Calculated properties

DD-r²SCAN gives Pd on Si's site in zinc-blende SiGe [F-43m] (an ordered alloy, net spin 0 μB at charge 0 and 1 μB at charge -1) (remark: the same atoms are lower as another defect; the spin is unsure) a transition level above valence band (0/-1) of 0.70 eV and a transition level below conduction band (0/-1) of 0.40 eV.
LDA + Kubo-Greenwood on PBEsol geometries gives randomly placed Si atoms on Ni sites in Ni3Si [Pm-3m] (5.8 per 100 lattice sites, or 8% of the Ni sites, atoms at rest, averaged over directions) (remark: not checked against measurements; unreliable and perhaps mostly an artifact, as the method gives even the perfect crystal a sizable resistivity; the host has few or slow carriers, so it may be off severalfold) a residual resistivity of 89.0 μΩ cm and a residual resistivity per defect concentration of 15 μΩ cm per % of sites.
HSE06 ΔSCF on r²SCAN+rVV10 geometries gives a C atom (bonded to H, C and N; one of 2 alike) of intact adsorbed imidazole on dehydrated a-SiO2 surface carrying free OH groups (1.4 per nm²) alongside strained, exposed Si atoms (surface coverage 0.69 nm⁻²) (remark: its lab check passed, but had no case like this; one small patch, and a learned potential made the glass; the surface is metastable, as it has a lower form) a core-level C 1s binding energy (from the vacuum level of the adsorbate-free surface, calibrated to one measured line) of 292.73 eV.
PBE0-D3(BJ)//ωB97X-D3(BJ) predicts that the gas-phase ion-pair formation e⁻ + InEt2Cl → InEt2⁺ + Cl⁻ + e⁻ (remark: not checked against measurements) has a thermochemical threshold energy at 0 K of 6.43 eV.
DFT-LDA predicts that w-ZnO with 4.17% Hf and 4.17% compensating vacancies on the cation sublattice (no applied stress, one SQS realization with cell contents Zn44Hf2O48) (remark: the same calculation in r2SCAN+rVV10 missed its lab check) has an optical permittivity perpendicular to c of 4.86 and an optical permittivity along c of 4.93.
optB88-vdW//rev-vdW-DF2 predicts that surface-bound CH2CHNH2 on silicon-terminated NiSi2(111) (remark: the same calculation in rev-vdW-DF2 missed its lab check) has an adsorption energy (negative if bound) of -1.09 eV and a formation energy (against CH4(g), NH3(g) and H2(g)) of 1.67 eV.
HSE06 band edges on the r²SCAN+rVV10 line-up predicts that tetragonal (P4mm) KNbO3(001) sandwiched between short-circuited Rh(001) electrodes (17 cation planes thick, ending in KO, fcc Rh strained to fit the film, abrupt single-domain model) (remark: this method missed its lab check; a band edge is near the Fermi level in r2SCAN+rVV10, so carriers may spill into the film) has an electron barrier (interface that the polarization points away from) of 1.04 eV, an electron barrier (interface that the polarization points toward) of 0.39 eV, a hole barrier (interface that the polarization points away from) of 1.87 eV and a hole barrier (interface that the polarization points toward) of 2.52 eV.
transition-state theory on r²SCAN+rVV10 gives the reaction O-[C3H9Si]* + GaCl3 → O-GaCl2* + [C3H9Si]Cl at a full inhibitor layer of (dimethylamino)trimethylsilane (bound by SiMe3(NMe2) + H* → SiC3H9* + C2H7N; 2.7 per nm²) on amorphous Al2O3 surface bearing 7.2 OH groups per nm² (1.11 nm² slab cell, gas phase at 10 Pa) (remark: not checked against measurements; one patch of a glass that a learned potential made; the slab has a lower form; with estimated vibrations) a log10 of the net rate per site in s⁻¹, ignoring competing reactions (150 °C) of -6.2, a log10 of the net rate per site in s⁻¹, ignoring competing reactions (250 °C) of -3.3 and a log10 of the net rate per site in s⁻¹, ignoring competing reactions (350 °C) of -2.9.